Computed values

Q: What does r2SCAN with HSE06 band edges give for the B_Si defect in gamma-Si3N4 (Wyck. 8a, frac. coords. 0.12 0.12 0.12)?
A: The acceptor ionization energy (0/−) is 0.68 eV and the (0/−) acceptor level below the conduction band is 4.07 eV.

Q: What does r2SCAN give for the (010) surface plane of CaFeOSe (#36) (Ca-terminated, with Se beneath, from the bulk band edges)?
A: The E_vac − E_CBM is 2.08 eV.

Q: What does HSE06 give for a substitutionally disordered alloy of InxAl1−xAs (x = 0.622) (#216)?
A: The calculated VBM–CBM gap is 1.27 eV.

Q: What does r2SCAN+rVV10 give for the (130) surface plane of rubidium manganese telluride (Rb2MnTe2) (#72) (Rb-terminated, with half a plane of Te and RbTe beneath)?
A: The calculated surface gap is 2.52 eV.

Q: What does r2SCAN+rVV10 give for scandium titanium telluride (ScTiTe4) (#10)?
A: The D(E_F) with spin-orbit interaction is 0.31 per eV per atom.

Q: What does r2SCAN+rVV10 with HSE06 band edges give for the C_As defect in magnesium beryllium tin arsenide (MgBeSn2As4) (#82)?
A: The acceptor ionization energy (0/−) is 0.04 eV and the (0/−) acceptor level below the conduction band is 1.23 eV.

Q: What does r2SCAN give for the (100) surface plane of YAl2 intermetallic (#227) (terminated by half a plane of Y, with 2 Al beneath)?
A: The Δz of surface Y (positive away from the slab center) is -0.07 Å.

Q: What does r2SCAN give for the (311) surface plane of magnetite (Fe3O4) (terminated by 4 O, with Fe beneath)?
A: The E_vac − E_F is 5.28 eV.
In the lab, Fe3O4 (magnetite, Fd-3m) shows a work function of 5.2 eV (approximate value).

Task: estimate the r2SCAN result for the (102) surface plane of tantalum niobium molybdenum boride (Ta2NbMoB4) (#38) (Ta-terminated, with 2 B and Mo beneath).
Answer: E_vac − E_F 4.42 eV

Q: What does r2SCAN with HSE06 band edges give for the H_i defect in SiO2 (#122) (growth conditions most conducive to defect formation)?
A: The ΔH_f (E_F = E_VBM + E_g/2) is 2.04 eV.

Q: What does r2SCAN with HSE06 band edges give for the Pr_Y defect in orthorhombic Y2W3O12 (#60) (growth conditions most conducive to defect formation)?
A: The ΔH_f (E_F = E_VBM + E_g/2) is 0.56 eV.

Q: What does r2SCAN+rVV10 give for the (110) surface plane of C18H12Lu2O14 (#2) (terminated by half a plane of H2O2, with H, half a plane of H2O2 and 2 C beneath)?
A: The surface energy per unit area is 0.39 J/m².